Simulation summary

amorphous indium gallium zinc oxide with an atomic ratio of In:Ga:Zn = 4:2:3, In atom (bonded to 5 O; 3.93 Å from the defect) at an O vacancy holding two H (charge +2; as one H on metal and a hydroxyl; the missing O was bonded to 1 In, 1 Ga and 2 Zn; nearest metals Ga at 1.8 Å, Zn at 2.1 Å, In at 2.5 Å, Zn at 2.9 Å and Zn at 3.5 Å) by r2SCAN (remark: such values missed their lab check, which had only other elements; a learned potential made the glass) -> quadrupole coupling C_Q of ¹¹⁵In 235 MHz, field-gradient asymmetry η 0.81
dissociative electron attachment to gas-phase SeBr₃ yielding SeBr₂⁻ + Br by ωB97M-V//ωB97X-D3(BJ) (remark: not checked against measurements) -> thermochemical threshold energy at 0 K -1.92 eV
non-crystalline Si₃N₄ with 4.3 surface NH₂ and 4.3 surface NH per square nanometer, Mo(CO)6 adsorbed on a full inhibitor layer of benzotriazole (bound by benzotriazole + NH2* → C6H4N3* + NH3; 3.4 per nm²), 1.16 nm² cell, gas at 10 Pa by transition-state theory on optB88-vdW//r2SCAN+rVV10 (remark: not checked against measurements; one patch of a glass that a learned potential made; the slab has a lower form; with estimated vibrations) -> log10 of the equilibrium fractional coverage by the intact molecule, ignoring reactions (250 °C) -5.6
amorphous InGaZnO4 of low density (4.75 g/cm³), Zn atom (bonded to 4 O; 3.98 Å from the defect) at an O vacancy holding one H (charge -1; as H on metal; the missing O was bonded to 3 In; nearest metals In at 1.6 Å, In at 1.9 Å, In at 2.1 Å, Zn at 3.0 Å and Zn at 3.3 Å) by r2SCAN (remark: such values missed their lab check; a learned potential made the glass; it may ionize in a larger cell; metals trap two of the electrons, and in HSE06 such forms are almost never as stable as charge +1) -> quadrupole coupling C_Q of ⁶⁷Zn 26.5 MHz, field-gradient asymmetry η 0.19
polar dissociation of an isolated AsH₂Cl molecule to AsH₂⁺ and Cl⁻ by electron impact by ωB97M-V//ωB97X-D3(BJ) (remark: not checked against measurements) -> thermochemical threshold energy at 0 K 8.85 eV
single Zn-for-Al substitution in the uppermost atomic plane of Al(111) by r2SCAN+rVV10 on rescaled rev-vdW-DF2 geometries (remark: the same calculation in rev-vdW-DF2 missed its lab check on pure metals) -> substitution energy (Zn taken from solid Zn, Al returned to solid Al) 0.06 eV, segregation energy (from the like site 4.7 Å deep, negative if this site is favored) -0.12 eV
free-standing single layer of 2H-WSe₂ with one Se atom removed by HSE06 (remark: such values missed their lab check) -> transition level above valence band (0/-1) 1.71 eV, transition level below conduction band (0/-1) 0.37 eV, transition level relative to the vacuum level (0/-1) -3.77 eV
hydroxylated α-cristobalite SiO₂(101) (single silanols, 4.9 OH/nm²), C atom (in C6H18HfN3OZn; bonded to 3 H and N; one of 6 alike) of the adsorbed product of the step Zn-O-H* + Hf(NMe2)4 → Zn-O-Hf(NMe2)3* + HNMe2 (earlier: ZnMe2 binds at O-H and loses Me as CH4, then H2O replaces the grafted group's Me with OH, releasing CH4), coverage 0.61 per nm² by HSE06 ΔSCF on r2SCAN+rVV10 geometries (remark: its lab check passed, but had no case like this; the product may have lower forms) -> core-level C 1s binding energy (from the vacuum level of the adsorbate-free surface, calibrated to one measured line) 291.59 eV